DFT results

Formula; Case; Theory; Remark; Result
a-Si3N4 with 4.3 NH2/nm² and 4.3 NH/nm²; reaction NH2* + benzaldehyde → N=C7H6* + H2O, supercell area 1.16 nm², p_gas = 10 Pa; transition-state theory on ωB97M-V//r2SCAN+rVV10; "r2SCAN+rVV10 missed its lab check on sticking probabilities; its edge-sharing tetrahedra may be unusually reactive; one patch of a glass that a learned potential made; the saddle may be that of another motion; the slab has a lower form; with estimated vibrations"; "log10 of the net turnover frequency in s⁻¹ at 150 °C, neglecting competing reactions -14.5; log10 of the net turnover frequency in s⁻¹ at 250 °C, neglecting competing reactions -12.3; log10 of the net turnover frequency in s⁻¹ at 350 °C, neglecting competing reactions -10.8; log10 of the net turnover frequency in s⁻¹ at 450 °C, neglecting competing reactions -9.8"
methylated a-SiO2 (SiOCH model) with 2.8 Si-CH3 and 1.4 OH per nm²; "reaction O-[C4H12NSi]* + Hf(NMe2)4 → O-Hf(NMe2)3* + [C4H12NSi]NMe2 (Hf(NMe2)4 = tetrakis(dimethylamido)hafnium) at a full inhibitor layer of bis(dimethylamino)dimethylsilane (bound by SiMe2(NMe2)2 + H* → SiC4H12N* + C2H7N; 0.7 per nm²), supercell area 1.45 nm², p_gas = 10 Pa"; transition-state theory on ωB97M-V//r2SCAN+rVV10; "not checked against measurements; one patch of a glass that a learned potential made; the slab may have a lower form; with estimated vibrations"; "log10 of the net turnover frequency in s⁻¹ at 150 °C, neglecting competing reactions -19.4; log10 of the net turnover frequency in s⁻¹ at 250 °C, neglecting competing reactions -16.8; log10 of the net turnover frequency in s⁻¹ at 350 °C, neglecting competing reactions -14.9"